Simulation summary

Within B3LYP-D4/C-PCM, the aqueous cleavage of the Si-N bond of Si(NHSiH3)3-NH2 (a cluster model of silicon nitride) by H2O2 (keeping its O-O bond) (extra explicit waters: 3, etchant: 1 M, mechanism: associative) (remark: this method missed its lab check; ωB97M-V's Si-N barriers are far below those from measured etch rates) is found to have a Gibbs energy rise at 25 °C (between the two points that set ωB97M-V's barrier) of 56.4 kJ/mol.
the wet-etch step in which aqueous H2O2 breaks the Ge-O bond of the GeO2 cluster model GeF3-OGe(OH)3 while keeping its own O-O bond (extra explicit waters: 3, etchant: 1 M, mechanism: associative) was studied in B3LYP-D4/C-PCM (remark: this method missed its lab check), where its Gibbs energy rise at 25 °C (between the two points that set ωB97M-V's barrier) equals 31.9 kJ/mol.
the aqueous cleavage of the Si-O bond of Si(OSiH3)F2-OSiH3 (a cluster model of SiO2) by water (helped by ethylenediamine) (3 further explicit waters, etchant at 1 mol/L, associative path) was studied in B3LYP-D4/C-PCM (remark: this method missed its lab check), where its Gibbs energy rise at 25 °C (between the two points that set ωB97M-V's barrier) equals 38.7 kJ/mol.
Si–N bond cleavage by H3PO4 together with H3O⁺ in the silicon nitride cluster model Si(NH2)3-NHSiH3 in aqueous solution (3 extra explicit H2O, [preassociated etchant] = 1 M, associative mechanism) was studied in B3LYP-D4/C-PCM (remark: this method missed its lab check; probably overstates the barrier, as another protonated group would leave first; ωB97M-V's Si-N barriers are far below those from measured etch rates), where its Gibbs energy rise at 25 °C (between the two points that set ωB97M-V's barrier) equals 38.2 kJ/mol.
Within B3LYP-D4/C-PCM, the wet-etch step in which F⁻(aq) cleaves the Si-Si bond of SiH2(OH)-Si(SiH3)2GeH3 (cluster model of SiGe) (extra explicit waters: 3, etchant: 1 M, mechanism: associative) (remark: this method missed its lab check) is found to have a Gibbs energy rise at 25 °C (between the two points that set ωB97M-V's barrier) of 52.3 kJ/mol.
the aqueous cleavage of the Ge-O bond of Ge(GeH3)3-OGeH3 (a cluster model of germanium's native oxide) by water (3 further explicit waters, in pure water, direct path with no adduct) was studied in B3LYP-D4/C-PCM (remark: this method missed its lab check), where its Gibbs energy rise at 25 °C (between the two points that set ωB97M-V's barrier) equals 94.4 kJ/mol.
aqueous Ge–Ge bond scission in the Ge model cluster Ge(GeH3)3–GeH3 by HF (adduct-free direct pathway, 1 M etchant, 3 added explicit waters) was studied in B3LYP-D4/C-PCM (remark: this method missed its lab check; ωB97M-V's barriers for Ge and SiGe are far above those from measured etch rates), where its Gibbs energy rise at 25 °C (between the two points that set ωB97M-V's barrier) equals 181.1 kJ/mol.
In–N bond cleavage in In(OH)2(H2O)-NHIn(OH)2(H2O) (a cluster model of InN) by HF in aqueous solution (microsolvated by 3 extra waters, 1 mol/L etchant, metal binds the entering ligand first) was studied in B3LYP-D4/C-PCM (remark: this method missed its lab check; the metal has fewer neighbors than in many solids, so may react far more easily than its film; the metal may hold too few waters; ωB97M-V's barriers on metals are below measured ones; forms with a further bridge, which can be much lower, were left out), where its Gibbs energy rise at 25 °C (between the two points that set ωB97M-V's barrier) equals 78.1 kJ/mol.
Within B3LYP-D4/C-PCM, the reaction of the OH⁻ anion with Ga(OH)2(H2O)–AsH2 (model compound for GaAs) that cleaves the Ga–As linkage in water (3 additional explicit water molecules, 1 M etchant, hydrolysis) (remark: this method missed its lab check; the metal has fewer neighbors than in many solids, so may react far more easily than its film; the metal may hold too few waters; ωB97M-V's barriers on metals are below measured ones) is found to have a Gibbs energy rise at 25 °C (between the two points that set ωB97M-V's barrier) of 100.6 kJ/mol.
Within B3LYP-D4/C-PCM, the Ge(GeH3)2F-H + HO2⁻ reaction (aqueous Ge–H oxidation, Ge cluster model) (stepwise oxidation mechanism, 3 additional explicit waters, etchant concentration 1 mol/L) (remark: this method missed its lab check; ωB97M-V's barriers for Ge and SiGe are far above those from measured etch rates) is found to have a Gibbs energy rise at 25 °C (between the two points that set ωB97M-V's barrier) of 95.1 kJ/mol.
the breaking of the silicon–oxygen bond of SiF3–OB(OH)2, a molecular model of borosilicate glass, by the F⁻ anion in water (extra explicit waters: 3, etchant: 1 M, mechanism: associative) was studied in B3LYP-D4/C-PCM (remark: this method missed its lab check), where its Gibbs energy rise at 25 °C (between the two points that set ωB97M-V's barrier) equals 32.4 kJ/mol.
Within B3LYP-D4/C-PCM, the aqueous cleavage of the Hf-O bond of Hf(OH)3-OY(OH)2(H2O) (a cluster model of doped or mixed HfO2) by HF with H3O⁺ (route starting with metal binding of the new group, in 1 M pre-associated etchant with 3 extra explicit solvent waters) (remark: this method missed its lab check; the metal has fewer neighbors than in many solids, so may react far more easily than its film; the metal may hold too few waters; ωB97M-V's barriers on metals are below measured ones; forms with a further bridge, which can be much lower, were left out) is found to have a Gibbs energy rise at 25 °C (between the two points that set ωB97M-V's barrier) of 40.3 kJ/mol.
the aqueous cleavage of the Sn-O bond of Sn(OH)3-OZn(OH)(H2O)2 (a cluster model of an oxide of In, Ga, Zn or Sn, such as IGZO or ITO) by HF (microsolvated by 3 extra waters, 1 mol/L etchant, metal binds the entering ligand first) was studied in B3LYP-D4/C-PCM (remark: this method missed its lab check; the metal has fewer neighbors than in many solids, so may react far more easily than its film; the metal may hold too few waters; ωB97M-V's barriers on metals are below measured ones; forms with a further bridge, which can be much lower, were left out), where its Gibbs energy rise at 25 °C (between the two points that set ωB97M-V's barrier) equals 50.8 kJ/mol.
Within B3LYP-D4/C-PCM, the aqueous cleavage of the Si-Si bond of Si(BH3⁻)(SiH3)(OH)-SiH3 (a cluster model of silicon with boron) by OH⁻ (extra explicit waters: 3, etchant: 1 M, mechanism: associative) (remark: this method missed its lab check; continuum solvation is poor at so high a charge) is found to have a Gibbs energy rise at 25 °C (between the two points that set ωB97M-V's barrier) of 89.2 kJ/mol.
the wet-etch step in which aqueous H2O2 breaks the Si-O bond of the SiO2 cluster model Si(OH)3-OSi(OH)3 while keeping its own O-O bond (extra explicit waters: 3, etchant: 1 M, mechanism: associative) was studied in B3LYP-D4/C-PCM (remark: this method missed its lab check), where its Gibbs energy rise at 25 °C (between the two points that set ωB97M-V's barrier) equals 77.2 kJ/mol.
the GeH2(OH)-SiH3 + H2O2 reaction in water (Ge–Si bond oxidation, cluster model of SiGe) (stepwise oxidation mechanism, 3 additional explicit waters, etchant concentration 1 mol/L) was studied in B3LYP-D4/C-PCM (remark: this method missed its lab check; ωB97M-V's barriers for Ge and SiGe are far above those from measured etch rates), where its Gibbs energy rise at 25 °C (between the two points that set ωB97M-V's barrier) equals 85.1 kJ/mol.